First-principles data

collision-limit rate theory on ωB97M-V//ωB97X-D3(BJ) gives the exchange reaction Ta(CH3)3Cl2(g) + Al(CH3)3(g) → Ta(CH3)4Cl(g) + Al(CH3)2Cl(g) (remark: not checked against measurements; no saddle was found, and the real rate may be far lower) a log10 P_rxn per collision (upper limit, 100 °C, high-P limit) of -1.7, a log10 P_rxn per collision (upper limit, 200 °C, high-P limit) of -1.1, a log10 P_rxn per collision (upper limit, 300 °C, high-P limit) of -0.7 and a log10 P_rxn per collision (upper limit, 400 °C, high-P limit) of -0.5.
collision-limit rate theory on ωB97M-V//ωB97X-D3(BJ) gives the exchange reaction HfF4(g) + Al(CH3)2Cl(g) → HfClF3(g) + Al(CH3)2F(g) (remark: not checked against measurements; no saddle was found, and the real rate may be far lower; the pair may be trapped as a complex) a log10 P_rxn per collision (upper limit, 100 °C, high-P limit) of -0.1, a log10 P_rxn per collision (upper limit, 200 °C, high-P limit) of -0.1, a log10 P_rxn per collision (upper limit, 300 °C, high-P limit) of -0.1 and a log10 P_rxn per collision (upper limit, 400 °C, high-P limit) of -0.1.